Calculations on diffusion of the interstitial O along the (114)[1-10] symmetric tilt grain boundary in C11b WSi2 with RPBE (remark: not checked against measurements) yield a segregation energy from the same defect in bulk WSi2 (negative if bound) of -2.48 eV.